DFT results

- bare Ir(111), surface Ir atom (bonded to 9 Ir, and to C of the adsorbate; 0.1 Å above the adsorbate-free surface's top heavy atom) beside the adsorbed product of the step OMe* → O* + CH3* (earlier: OMe is adsorbed alone), coverage 0.98 per nm²: RPBE ΔSCF on r2SCAN+rVV10 geometries (remark: the product may have lower forms) Ir 4f7/2 BE (vs. E<sub>F</sub>, one-point calibration to experiment) 60.44 eV, Ir 4f7/2 binding energy shift relative to the substrate peak -0.36 eV